Within r2SCAN+rVV10, As4Mg3Sb2 (C2/m) is found to have a density of 4.24 g/cm³, an energy above competing phases of 89 meV/atom and a cohesive energy of 2.95 eV/atom.
Within r2SCAN+rVV10, FeK4Te3 (P2_13) is found to have a density of 3.27 g/cm³, an energy above competing phases of 48 meV/atom and a cohesive energy of 2.95 eV/atom.
Within DFT (r2SCAN), CuKTe (P6_3/mmc) is found to have a density of 4.46 g/cm³, an energy above competing phases of -6 meV/atom and a cohesive energy of 3.05 eV/atom.
TiMoPt2 (Pmma) was studied in DFT (r2SCAN) (remark: the magnetic order is undecided), where its largest atomic moment equals 0.21 μB, its magnetisation equals 0.02 T, its size of the spin polarisation at Fermi level equals 1 % and its lead of parallel spins over the best other order equals 0.0 meV per magnetic atom.
Ag2Mo3Si5 (P4/nmm) was studied in DFT (r2SCAN), where its energy above competing phases equals 47 meV/atom and its states at Fermi level equals 0.18 per eV per atom.
As4Te4 (P2_1/c) was studied in DFT (r2SCAN), where its net moment equals 0.0 μB/atom.
P2ScW (P1) (no spin) was studied in r2SCAN+rVV10, where its volume equals 17 Å³/atom.
Within hybrid DFT (HSE06), MnGeO4 (I41md) is found to have an energy of formation of -1.7 eV/atom.
Within r2SCAN+rVV10, Cu3O5Sn (P2_1/c) is found to have a calculated least direct gap of 0.97 eV.
Within DFT (r2SCAN), α-Al2S3 (P61) is found to have a volume of 22 Å³/atom.
half-Heusler BiPdSc was studied in DFT (r2SCAN), where its shear modulus equals 41 GPa and its Young's modulus equals 108 GPa.
Fe2LiTe4Y (P2/m) was studied in DFT (r2SCAN), where its density equals 5.84 g/cm³ and its cohesive energy equals 3.70 eV/atom.
B4MnNb2SiV5 (I4cm) was studied in DFT (r2SCAN), where its net moment equals 0.0 μB/atom.
Within r2SCAN+rVV10, BeN2Sn2 (P2_12_12_1) is found to have a net moment of 0.0 μB/atom.
Co13Ga3 (Amm2) was studied in DFT (r2SCAN), where its largest atomic moment equals 1.89 μB, its magnetisation equals 1.38 T, its size of the spin polarisation at Fermi level equals 35 % and its lead of parallel spins over the best other order equals 71 meV per magnetic atom.
CCoMg (Pnma) was studied in DFT (r2SCAN), where its volume equals 11 Å³/atom.
a (3 3 1)-oriented Co2SiZn surface (Fm-3m) was studied in DFT (r2SCAN), where its work function equals 4.6 eV.
Within r2SCAN+rVV10, a (1 0 1)-oriented AsLiMn surface (P4/nmm) is found to have a surface energy of 0.7 J/m2.
Within r2SCAN+rVV10, Bi5NiRh4 (C2/c) is found to have a density of 12.09 g/cm³, an energy above competing phases of 71 meV/atom, a cohesive energy of 4.21 eV/atom and a states at Fermi level of 0.61 per eV per atom.
BrCr2ISe2 (P3m1) was studied in r2SCAN+rVV10 fit to orders, where its magnon bandwidth by the fit to orders equals 165 meV, its Curie-Weiss temperature by the fit to orders equals 596 K and its mean-field ordering temperature by the fit to orders equals 645 K.
Within r2SCAN+rVV10, MgNiPtS4Zn (P4_2mc) is found to have a volume of 19 Å³/atom.
Cu4CrSe5 (P-3m1) was studied in r2SCAN+rVV10 (remark: the magnetic order is undecided), where its net moment equals 0.3 μB/atom.
Pd9Pb (Cmmm) (compare: mixture) was studied in DFT (LDA), where its volume in LDA equals 14.85 Å³ per atom, its formation energy in LDA equals -0.105 eV per atom and its largest moment on an atom in LDA equals 0.00 μB.
Within r2SCAN+rVV10, AuGaS4Ti (C2/m) is found to have a volume of 21 Å³/atom.
Within DFT (r2SCAN), Ba3Ir2O12SrZn2 (Pn-3m) is found to have a largest atomic moment of 1.12 μB, a magnetisation of 0.00 T and a lead of parallel spins over the best other order of -54 meV per magnetic atom.
Within DFT (r2SCAN), O6SnSr2W (P-1) is found to have a volume of 15 Å³/atom.
Ge2O6V (C2/c) was studied in r2SCAN+U, where its density equals 4.28 g/cm³ and its energy above competing phases equals 97 meV/atom.
Within hybrid DFT (HSE06), F5FeMn (P2_1/c) is found to have a net moment of 0.0 μB/atom.
FeGaMnTi (F-43m) was studied in optB88-vdW, where its largest atomic moment equals 1.64 μB, its magnetisation equals 0.45 T, its size of the spin polarisation at Fermi level equals 94 % and its lead of parallel spins over the best other order equals 35 meV per magnetic atom.
MnO5ScV (C2/c) was studied in r2SCAN+U, where its net moment equals 0.0 μB/atom.
Within DFT (r2SCAN), a (2 1 0)-oriented FeMnSn surface (Pnma) (remark: perhaps lowered by a distortion) is found to have a surface energy of 0.9 J/m2.
Within DFT (r2SCAN), PdRuMoO6 (Pnnn) (remark: the magnetic order is undecided) is found to have a net moment of 0.0 μB/atom.